Calculated properties

crystal; space group; system; method; remark; result
amorphous InGaZnO4 with 6.9 OH per nm²; -; band of the O-H stretch of hydrogen-bonded OH bonded to Al and In (one mode per cell) at the reacting site after the step O-AlCl2* + H2O → O-AlCl(OH)* + HCl (earlier: AlCl3 monomer binds at O-H and loses Cl as HCl), 1.2 nm² cell; rev-vdW-DF2; "such values missed their lab check in r2SCAN+rVV10; one small patch, and a learned potential made the glass; the product may have lower forms"; harmonic wavenumber 3158 cm-1
MgO; Fm-3m; Ga on Mg's site next to a vacancy of O, charge 0, spin 1/2, about C4v symmetry, nucleus: Mg with 6 O at 2.03 to 2.12 Å, 4.25 Å from the atom with the most spin, mean of 4 alike; DFT-HSE06; the isotropic part lacks core polarization; "principal ²⁵Mg hyperfine value (smallest in size) -2.47 MHz; principal ²⁵Mg hyperfine value (middle in size) -2.48 MHz; principal ²⁵Mg hyperfine value (largest in size) -3.09 MHz"